We ran r2SCAN+rVV10, from the elastic constants on Cs₅RbIn₂Bi₂As₂ [No. 12] and found that its longitudinal sound velocity vl (polycrystalline average) is 2.10 km/s, its transverse elastic wave velocity vt of the polycrystalline material is 1.13 km/s and its Debye characteristic temperature from elastic data is 106 K.
When the magnesium sulfide MgS₅ [No. 77] is calculated with HSE06 hybrid DFT, the formation energy is -0.4 eV atom⁻¹.